DFT results

1. α-cristobalite SiO2(101) with 4.9 single silanols per nm², ordered monolayer of the silanetriol C11H26O4Si (O-H* + R-Si(OH)3 → O-Si(OH)2R* + H2O, R = 11-hydroxyundecyl): optB88-vdW on rev-vdW-DF2 geometries (remark: this kind of calculation missed its lab check; the silanes aren't cross-linked) coverage Γ with the lowest energy per adsorbed molecule (2.45 or 4.9) 4.90 molecules/nm²
2. the reaction Mo(CH2CHCH2)Cp(CO)2* → Mo(CH2CHCH2)(CO)2* + (Cp)* on Mo(110) precovered with 11.4 H per nm², 1.75 nm² cell: harmonic transition-state theory on r²SCAN+rVV10//rev-vdW-DF2 (remark: the same calculation in rev-vdW-DF2 missed its lab check on clean surfaces' barriers; an adsorbed state may be short-lived; a lower path may have been missed; only an estimate, as no saddle converged; may be too fast, as any rise to the separated fragments isn't counted; DFT didn't follow the whole path) log₁₀ of the forward rate constant k$_{f}$ (s⁻¹) at 200 °C -24.9, log₁₀ of the forward rate constant k$_{f}$ (s⁻¹) at 300 °C -18.1, log₁₀ of the forward rate constant k$_{f}$ (s⁻¹) at 400 °C -13.3
3. Ir(MeCp) adsorbed on Ir(111) precovered with 5.0 O per nm², 1.61 nm² cell: rev-vdW-DF2 q$_{ads}$ (Bader) 0.44 e, Δφ on adsorption -1.07 eV, highest harmonic wavenumber of the adsorbate 3154 cm⁻¹
4. zinc-blende Si$_{0.5}$Ge$_{0.5}$ in F-43m, #216, diffusion of interstitial argon, an ordered alloy, path: the lowest for long-range travel, charge 0: HSE06 (remark: not checked against measurements) lowest principal value of the migration dipole tensor, P$_{saddle}$ − ⟨P$_{ground}$⟩ with the ground state averaged over its orientations (positive when it dilates the lattice) -13.2 eV, intermediate principal value of the saddle-point elastic dipole tensor relative to the orientation-averaged ground state (positive = expansive) 8.1 eV, max. principal value of the migration dipole tensor, transition state minus orientational average of the ground state (> 0 for expansion) 8.1 eV
5. reaction Ni(Me-amd)* → Ni* + Me-amd* on Al/Ni-terminated NiAl(110) precovered with 12.8 Al per nm², 0.94 nm² cell, Me-amd: N,N'-dimethylacetamidinate: harmonic transition-state theory on r²SCAN+rVV10//rev-vdW-DF2 (remark: the same calculation in rev-vdW-DF2 missed its lab check on clean surfaces' barriers; the surface itself rearranges) log₁₀ of the forward rate constant k$_{f}$ (s⁻¹) at 200 °C 10.8, log₁₀ of the forward rate constant k$_{f}$ (s⁻¹) at 300 °C 11.3, log₁₀ of the forward rate constant k$_{f}$ (s⁻¹) at 400 °C 11.7, lg(k$_{rev}$/s⁻¹) at 300 °C, site-normalised, unit coverages 8.2
6. the reaction CHNH2* → CHNH* + H* on Si-terminated NiSi2(111): harmonic transition-state theory on RPBE//rev-vdW-DF2 log₁₀ of the forward rate constant k$_{f}$ (s⁻¹) at 200 °C 6.7, log₁₀ of the forward rate constant k$_{f}$ (s⁻¹) at 300 °C 7.8, log₁₀ of the forward rate constant k$_{f}$ (s⁻¹) at 400 °C 8.5, lg(k$_{rev}$/s⁻¹) at 300 °C, site-normalised, unit coverages 8.2
7. low-density amorphous InGaZnO$_{4}$ (5.53 g/cm³), Zn atom (bonded to 4 O; 3.24 Å from the defect) at an O vacancy holding one H (charge +1; as H on metal; the missing O was bonded to 1 In, 1 Ga and 1 Zn; nearest metals Zn at 1.9 Å, In at 2.1 Å, Ga at 2.7 Å, Zn at 3.4 Å and Zn at 3.4 Å): HSE06 on r²SCAN geometries (remark: such values missed their lab check; a learned potential made the glass; includes a lasting rearrangement of the glass) C_Q(⁶⁷Zn) 9.1 MHz
8. monoclinic HfO$_{2}$, complex of interstitial oxygen and titanium at the hafnium position, defect charge of +2: r2SCAN (remark: such values missed their lab check) O 1s initial-state CLS (binding-energy scale, perfect-crystal reference) of one atom at a distance of 1.1 Å from the defect centre 6.00 eV, O 1s ΔBE (initial state, defective minus perfect crystal, 2-atom average at 1.5 Å from the defect center) 3.67 eV, O 1s initial-state CLS (binding-energy scale, perfect-crystal reference) of one atom at a distance of 2.1 Å from the defect centre 0.50 eV, O 1s initial-state CLS (binding-energy scale, perfect-crystal reference) of one atom at a distance of 2.3 Å from the defect centre 0.63 eV, O 1s initial-state CLS (binding-energy scale, perfect-crystal reference) of one atom at a distance of 2.4 Å from the defect centre 0.61 eV, O 1s initial-state CLS (binding-energy scale, perfect-crystal reference) of one atom at a distance of 2.8 Å from the defect centre 0.84 eV
9. the reaction Si2H6* → SiH3SiH2* + H* on Si-terminated C54-TiSi2(111) precovered with 8.8 Br per nm², 1.36 nm² cell: harmonic transition-state theory on RPBE//rev-vdW-DF2 (remark: the surface itself rearranges; the layer has a lower arrangement that the search missed; the search may have missed a lower arrangement of the layer; may include a further rebuilding of the surface; the layer is metastable; the reactant is unbound in this method, so this means little) log₁₀ of the forward rate constant k$_{f}$ (s⁻¹) at 200 °C -10.9, log₁₀ of the forward rate constant k$_{f}$ (s⁻¹) at 300 °C -7.0, log₁₀ of the forward rate constant k$_{f}$ (s⁻¹) at 400 °C -4.2
10. Si(100)-(2×1) surface with one OH and one H per dimer (all OH on one side of the dimer row) after substitution of Cl for OH at 1.7 sites/nm², recoil ejection of Cl from the surface, Cl recoil perpendicular to and away from the surface, site 0.10 Å below the outermost atom, 1 Cl–Si surface bond, cell area 1.18 nm², 0 K: RPBE on r²SCAN geometries (remark: the same calculation in r2SCAN missed its lab check on differences between elements' cohesive energies) energy cost of removing a neutral chlorine atom with all atomic positions fixed 3.94 eV
11. V3PN in Cmcm, (100) top surface, current along [001], single crystal with fully diffuse surfaces: r²SCAN + a Boltzmann size-effect model (remark: not checked against measurements; its bulk resistivity comes from a calculation that missed its lab check; the mean free path is too short for Boltzmann transport to be reliable) 295 K resistivity of a square nanowire, 5 nm × 5 nm cross-section 65.9 uOhm cm, 295 K resistivity of a square nanowire, 10 nm × 10 nm cross-section 58.5 uOhm cm, 295 K resistivity of a square nanowire, 20 nm × 20 nm cross-section 55.0 uOhm cm
12. N$_{3}$Ta$_{4}$ in I4/mmm, #139, vacancy-assisted tungsten migration, ordered alloy, substitutional on Ta sites and paired with V_Ta, chemical-potential limits at the pure elements or where vacancies form spontaneously, no competing phases considered: r2SCAN (remark: this method missed its lab check; a lower path may be missing; diffusion in real samples may be far faster) E$_{a}$ for diffusion, equilibrium c$_{v}$, Ta-rich 4.29 eV, E$_{a}$ for diffusion, equilibrium c$_{v}$, N-rich 4.00 eV
13. Al$_{3}$Sc in Pm-3m, #221, germanium at the scandium position: r²SCAN + defect scattering theory (remark: not checked against measurements) residual resistivity increase per at.% of defects, dilute limit 12.1 μΩ cm per at.%
14. polar o-ZrO$_{2}$ with 6.25% of the cations replaced by La and 1.56% of the O sites left vacant as compensation, (111) film, +2% biaxial strain, one Zr$_{30}$La$_{2}$O$_{63}$ SQS: r²SCAN+rVV10 mass density ρ 5.911 g/cc, effective frequency of the polar phonons 262 cm⁻¹
15. NTi in Fm-3m, #225, under uniaxial strain perpendicular to (111), in-plane lattice parameters fixed: r2SCAN stored elastic energy at 1.2% elongation 2.4 meV/atom, stored elastic energy at 3% elongation 14.1 meV/atom, stored elastic energy at 6% elongation 53.8 meV/atom, stored elastic energy at 9% elongation 116.2 meV/atom, stored elastic energy at 12% elongation 198.9 meV/atom
16. amorphous In-Ga-Zn oxide (In:Ga:Zn = 2:2:1), In atom (bonded to 6 O at 2.05 to 2.46 Å), defect-free, quenched sample 2: HSE06 on r²SCAN geometries (remark: such values missed their lab check, which had only other elements; a learned potential made the glass) QCC C_Q for In-115 315 MHz
17. CCHCHCHC(C)CHC adsorbed on the Ru(0001) surface precovered with 3.9 × 10^14 O atoms/cm², lateral cell area: 1.02 nm²: optB88-vdW//rev-vdW-DF2 (remark: the same calculation in rev-vdW-DF2 missed its lab check on clean surfaces) formation energy referenced to gas-phase CH$_{4}$ and H$_{2}$ 8.45 eV, ΔE$_{ads}$ relative to the clean surface (positive = weaker adsorption) 0.91 eV
18. unsupported 6-cation-layer (001) slab cleaved from ferroelectric o-ZrO$_{2}$ (Pca21), biaxially strained by +3%, positive and negative faces capped with OH⁻ and H⁺ respectively, 1 of each per 28 Å² cell, polar axis [001]: PBEsol on r²SCAN+rVV10 geometries (remark: not checked against measurements) bulk energy change from the unstrained monoclinic (P21/c) phase to the parent crystal at the slab's strain 138.3 meV per cation
19. gas-phase dissociative electron attachment e⁻ + SiI(NMe2)2 → SiI(NMe2) + NMe2⁻: ωB97M-V//ωB97X-D3(BJ) (remark: not checked against measurements) minimum energy thermochemically required for the reaction at 0 K 1.44 eV
20. HBr-modified wurtzite ZnO(10-10) (4.5 molecules/nm² adsorbed on the clean surface), A = 1.34 nm² per surface cell: r²SCAN+rVV10 (remark: from a provisional projection) initial mean ICOHP of intact O–Zn backbonds, surface O later bonded to 1 added H -2.56 eV, post-modification mean ICOHP of surviving back bonds to Zn at surface O bonded to 1 added H -1.66 eV
21. the gas-phase dissociative ionization e⁻ + ClNO2 → ClNO + O⁺ + 2 e⁻: CCSD(T)//ωB97X-D3(BJ) (remark: not checked against measurements) minimum energy thermochemically required for the reaction at 0 K 16.39 eV
22. vacant O site near the junction of GeO$_{2}$ with the (001) surface of Ge, 0.6 Å into the amorphous GeO2 from interface 1, total charge 0, reaction: Ge-Ge + H2 → Ge-H + H-Ge: r²SCAN + harmonic transition-state theory (remark: one path at one site in one model; the bonds that change differ from those named; may include a change elsewhere in the stack; only H's modes are counted; no tunnelling; not checked against measurements) forward H/D kinetic isotope effect at 125 °C 1.8, forward H/D kinetic isotope effect at 400 °C 1.7, reverse-rate isotope ratio, H over D, at T = 125 °C 1.7, reverse-rate isotope ratio, H over D, at T = 400 °C 1.4
23. β-Ga2O3 in C2/m, Cl on O's site next to Li on Ga's site, in its lowest form at each charge: DD-r²SCAN (remark: not checked against measurements) acceptor level (0/-) above E$_{v}$ 2.09 eV, dε(0/-1)/dP, referenced to the VBM -8 meV/GPa, pressure coefficient of E$_{C}$ − ε(0/-1) 53 meV/GPa
24. NbN in P-6m2, dissolved Mo, rich limits set by the pure elements or spontaneous vacancies, ignoring other compounds: PBEsol on r²SCAN geometries (remark: not checked against measurements) equilibrium activation energy for diffusion by the interstitial mechanism, relative to its most stable site (Nb-rich limit) 12.25 eV, equilibrium activation energy for diffusion by the interstitial mechanism, relative to its most stable site (N-rich limit) 14.91 eV